DFT results

| formula | symmetry | system | functional | remark | result |
|---|---|---|---|---|---|
| NiRuHfSi2 | I-4m2, tetragonal | - | r2SCAN+rVV10 | - | mean density of states in a window of roughly ±0.2 eV centred on EF 0.420 states/eV per atom |
| Bi5Ba | Immm, orthorhombic | - | HSE06 | - | mean density of states in a window of roughly ±0.2 eV centred on EF 0.540 states/eV per atom |
| Zn2YGe2 | Cmcm, orthorhombic | (110) slab, 7.8 Å film | HSE06 | - | mean density of states in a window of roughly ±0.2 eV centred on EF 0.320 states/eV per atom |
| GaZnSc2 | Fm-3m, cubic | (110) slab, 7.0 Å film | HISS | - | mean density of states in a window of roughly ±0.2 eV centred on EF 0.542 states/eV per atom |
| Zn3Ir3Mg2 | Amm2, orthorhombic | (010) slab, 5.9 Å film | LDA | - | mean density of states in a window of roughly ±0.2 eV centred on EF 0.733 states/eV per atom |
| Rh5V | - | (010) film, about 11 Å thick | PBEsol | - | mean density of states in a window of roughly ±0.2 eV centred on EF 1.029 states/eV per atom |
| Bi2Ti | - | (101) film, about 9 Å thick, with As for the outermost Bi | mBEEF | - | mean density of states in a window of roughly ±0.2 eV centred on EF 0.615 states/eV per atom |
| AgAu2SrGe | - | (010) film, about 9 Å thick ({100} on the underlying tetragonal axes), with Sn for the outermost Ge | SOGGA | - | mean density of states in a window of roughly ±0.2 eV centred on EF 0.488 states/eV per atom |
| Ni5Co | P-6m2, hexagonal | (11-20) slab, 7.3 Å film | r2SCAN | - | mean density of states in a window of roughly ±0.2 eV centred on EF 0.950 states/eV per atom; spin polarization near EF -73.17 %; highest spin magnetic moment among all atomic sites 2.174 Bohr magnetons |
| GaBa | P6_3/mmc, hexagonal | - | BEEF-vdW | - | mean density of states in a window of roughly ±0.2 eV centred on EF 1.076 states/eV per atom |
| ScAlGe | - | (100) film, about 8 Å thick (on the ordered crystal's own axes) | WC | - | mean density of states in a window of roughly ±0.2 eV centred on EF 0.514 states/eV per atom |
| Ir2Fe | P-3m1, trigonal | (11-20) slab, 5.3 Å film | PBEsol | - | mean density of states in a window of roughly ±0.2 eV centred on EF 1.289 states/eV per atom; spin polarization near EF 1.56 %; highest spin magnetic moment among all atomic sites 2.758 Bohr magnetons |
| PdTa | P4/mmm, tetragonal | (110) slab, 9.8 Å film | r2SCAN+SOC | - | mean density of states in a window of roughly ±0.2 eV centred on EF 0.924 states/eV per atom |
| AlCr2C | R-3m, rhombohedral | (11-20) slab, 4.2 Å film | PBEsol | - | mean density of states in a window of roughly ±0.2 eV centred on EF 0.950 states/eV per atom; spin polarization near EF 41.10 %; highest spin magnetic moment among all atomic sites 1.659 Bohr magnetons |
| Y6Sb5Se | C2/m, monoclinic | (010) slab, 19.2 Å film | r2SCAN | - | mean density of states in a window of roughly ±0.2 eV centred on EF 0.273 states/eV per atom |
| ThCr2Si2-type Co2SrSi2 | - | - | BLYP | - | mean density of states in a window of roughly ±0.2 eV centred on EF 0.440 states/eV per atom |
| SnCa3 | P6_3/m, hexagonal | (0001) slab, 11.0 Å film | r2SCAN | - | mean density of states in a window of roughly ±0.2 eV centred on EF 0.642 states/eV per atom |
| CaYS2 | P63/mmc | (11-20) surface, 5.8 Å film | HSE06 | - | mean density of states in a window of roughly ±0.2 eV centred on EF 0.455 states/eV per atom |
| CuMoTi6 | I4/mmm, tetragonal | (100) slab, 4.3 Å film | SOGGA | - | mean density of states in a window of roughly ±0.2 eV centred on EF 1.405 states/eV per atom |
| L12 Ru3Nb | Pm-3m, cubic | (311) slab, 7.0 Å film | r2SCAN+D3(BJ) | - | mean density of states in a window of roughly ±0.2 eV centred on EF 1.011 states/eV per atom |
| In5P3As2 | R-3m | (11-20) surface, 7.8 Å film | PBEsol | doubtful | mean density of states in a window of roughly ±0.2 eV centred on EF 0.389 states/eV per atom |
| TiW4 | I4/m | (110) surface, 10.0 Å film | r2SCAN | - | mean density of states in a window of roughly ±0.2 eV centred on EF 0.859 states/eV per atom |
| B1 InAs | - | - | WC | - | mean density of states in a window of roughly ±0.2 eV centred on EF 0.581 states/eV per atom; average Fermi velocity 8.388 10⁵ m/s |
| AuPd2Hf | P4/mmm, tetragonal | (110) slab, 9.7 Å film | TM | - | mean density of states in a window of roughly ±0.2 eV centred on EF 0.438 states/eV per atom |
| Ir3Ru | R-3m, rhombohedral | (11-20) slab, 4.0 Å film | LDA | - | mean density of states in a window of roughly ±0.2 eV centred on EF 1.183 states/eV per atom |
| Bi2Sn2Ca | R-3m, rhombohedral | (10-11) slab, 11.6 Å film | HSE06 | - | mean density of states in a window of roughly ±0.2 eV centred on EF 0.332 states/eV per atom |
| NbIr5Ga4 | P4/mmm | (110) surface, 8.3 Å film | HSE06 | doubtful | mean density of states in a window of roughly ±0.2 eV centred on EF 0.444 states/eV per atom |
| Co3MnB2 | Fmm2, orthorhombic | - | HSE03 | - | mean density of states in a window of roughly ±0.2 eV centred on EF 0.251 states/eV per atom; spin polarization near EF -33.61 %; highest spin magnetic moment among all atomic sites 3.346 Bohr magnetons |
| SrPtZn | P4/nmm | (100) surface, 8.7 Å film | r2SCAN+SOC | doubtful | mean density of states in a window of roughly ±0.2 eV centred on EF 0.368 states/eV per atom |
| Ta2CoSi2 | C2/m | (100) surface, 8.4 Å film | r2SCAN | - | mean density of states in a window of roughly ±0.2 eV centred on EF 0.534 states/eV per atom |
| AgTi3 | P4/nmm, tetragonal | (100) slab, 8.6 Å film | r2SCAN | - | mean density of states in a window of roughly ±0.2 eV centred on EF 1.005 states/eV per atom |
| PdSrP | P-6m2, hexagonal | (11-20) slab, 10.2 Å film | BLYP | - | mean density of states in a window of roughly ±0.2 eV centred on EF 0.588 states/eV per atom |